Simulation summary

| Crystal | System | Functional | Remark | Result |
|---|---|---|---|---|
| H-terminated Si(001)-(2×1) with a subsurface C neighbour (one atom, just below the reaction site) | reaction PH3(g) + H* → PH2* + H2(g) (exchange with a surface group; the two bonds swap partners) at a surface Si atom, 2.36 nm² cell | r²SCAN+rVV10 | - | ZPE(TS) − ZPE(adsorbed state) -0.09 eV; ZPE correction to the apparent activation barrier, measured from the separated reactants -0.05 eV; zero-point correction to E_ads before reaction 0.04 eV; change in the reaction energy on including ZPE, for separated reactants going to separated products -0.11 eV |
| otherwise H-covered Si(001)-2×1 | reaction AlCl3(g) → AlCl2* + Cl* (dissociative adsorption) at the two atoms of one dimer (bare Si and bare Si), 2.36 nm² cell | r²SCAN+rVV10 | the saddle may be that of another motion | ZPE contribution to Ea (from the adsorbed state) 0.00 eV; ZPE(TS) − ZPE(separated reactants) 0.03 eV |
| amorphous SiO2 with an areal OH density of 4.1 groups/nm² | reaction O-H* + (O)2GaEt* → (O)3Ga* + C2H6 (later ligand exchange; following O-H* + GaEt3 → O-GaEt2* + C2H6 and then O-H* + O-GaEt2* → (O)2GaEt* + C2H6; the grafted Ga is bonded to two O of the surface), 1.45 nm² cell | r²SCAN+rVV10 | one patch of a glass that a learned potential made | ZPE correction to Ea -0.14 eV |
| Ge(110) surface covered with adsorbed chlorine | reaction H2(g) + Cl* → H* + HCl(g) (exchange with a surface group; the two bonds swap partners) at a surface Ge atom, 1.36 nm² cell | r²SCAN+rVV10 | includes the strain of a crowded layer | ZPE(TS) − ZPE(adsorbed state) 0.05 eV; ZPE correction to the apparent activation barrier, measured from the separated reactants 0.07 eV; zero-point correction to E_ads before reaction 0.02 eV; change in the reaction energy on including ZPE, for separated reactants going to separated products 0.07 eV |
| H/Si(110) surface, H-covered everywhere but the reaction site | reaction SiH3* + H* → SiH2* + H2(g) (elimination from an adsorbed fragment; the group's H leaves with the other site's H) at two bonded surface atoms (Ge-SiH3 and Ge-H), 1.25 nm² cell | r²SCAN+rVV10 | - | ZPE correction to Ea -0.08 eV |
| (0001) surface of β-Si3N4 covered with NH2 (6.0 nm⁻²) and NH (6.0 nm⁻²) | reaction N-H* + SiHCl3 → N-SiCl3* + H2 (first ligand exchange), 1.50 nm² cell | r²SCAN+rVV10 | - | ZPE contribution to Ea (from the adsorbed state) -0.11 eV; ZPE(TS) − ZPE(separated reactants) -0.08 eV; zero-point correction to the adsorption energy of the unreacted molecule 0.03 eV; reaction zero-point energy change ΔZPE (infinitely separated reactants to infinitely separated products) -0.22 eV |